First-principles data

orthorhombic AgPdO3 (Cmmm) by r²SCAN -> density ρ 7.40 g cm⁻³, E_coh 3.46 eV atom⁻¹, DOS at E_F 0.411 per eV per atom
monoclinic Pt5Te4 (P2_1/c) by r²SCAN -> density ρ 12.55 g cm⁻³, E_compound − E_competing phases 4 meV/atom, E_coh 4.50 eV atom⁻¹, DOS at E_F 0.33 per eV per atom
Al9O12(NO2)F2 (P1) by r2SCAN+rVV10 -> density ρ 3.54 g cm⁻³, E_compound − E_competing phases 50 meV/atom, E_coh 6.15 eV atom⁻¹
cubic Nb3SiO6F6 (Im-3m) by r²SCAN -> density ρ 3.77 g cm⁻³, E_compound − E_competing phases 196 meV/atom, E_coh 5.86 eV atom⁻¹, DOS at E_F 0.24 per eV per atom
monoclinic Sr2Ni3O8 (C2/m) by r2SCAN+U -> density ρ 5.10 g cm⁻³
trigonal cadmium perrhenate (CdRe2O8) (P-3m1) by r2SCAN+rVV10 -> density ρ 6.20 g cm⁻³, E_compound − E_competing phases -118 meV/atom, E_coh 5.29 eV atom⁻¹ [expt.: CdRe2O8 (phase not stated): density 5.99 g/cm³]
monoclinic Ti3CN2 (C2/c) by r²SCAN -> density ρ 5.25 g cm⁻³, E_compound − E_competing phases -3 meV/atom, E_coh 6.86 eV atom⁻¹, DOS at E_F 0.32 per eV per atom
monoclinic ScSe2 (C2/m) by r²SCAN -> density ρ 4.59 g cm⁻³, E_compound − E_competing phases 58 meV/atom, E_coh 4.61 eV atom⁻¹
BSb3N (P321) by r²SCAN -> density ρ 5.44 g cm⁻³, E_compound − E_competing phases 80 meV/atom, E_coh 4.20 eV atom⁻¹, DOS at E_F 0.44 per eV per atom
monoclinic SrW2O6 (C2/m) by r2SCAN+U -> density ρ 7.07 g cm⁻³
epsilon-Cu3Sn (Pmmn) by r²SCAN -> density ρ 9.16 g cm⁻³, E_compound − E_competing phases 32 meV/atom, E_coh 3.70 eV atom⁻¹, DOS at E_F 0.26 per eV per atom [expt.: density 8.9 g/cm³ (orthorhombic Cu3Ti type)]
orthorhombic Ge6S7 (Cmcm) by r2SCAN+D4 -> density ρ 3.42 g cm⁻³, E_compound − E_competing phases 31 meV/atom
Hf3Ni3Bi3Sb (R3c) by r2SCAN+rVV10 -> density ρ 12.55 g cm⁻³, E_coh 4.89 eV atom⁻¹
tetragonal AgAl3Sb2Te2 (P-4m2) by r2SCAN+rVV10 -> density ρ 4.80 g cm⁻³, E_compound − E_competing phases 16 meV/atom, E_coh 3.43 eV atom⁻¹
triclinic NiGe2SiO7 (P1) by r2SCAN+U -> density ρ 4.95 g cm⁻³, E_compound − E_competing phases 58 meV/atom
monoclinic Ag6Mg3Ge4O12 (C2/m) by r²SCAN -> density ρ 6.64 g cm⁻³, E_compound − E_competing phases 37 meV/atom, E_coh 4.49 eV atom⁻¹, DOS at E_F 0.03 per eV per atom